DFT results

At the DFT-PBEsol level, BeZn3S4 in I-42m shows a θD from elastic constants of 410.4 K.

According to DFT-PBEsol, KCaSb in P6₃/mmc has a θD from elastic constants of 249.7 K.

At the DFT-PBEsol level, Ba₂HgO₂Cl₂ in C2/m shows a θD from elastic constants of 183.2 K.

According to DFT (LDA), BaPb₃Se₄ in Cmmm has a θD from elastic constants of 202.2 K.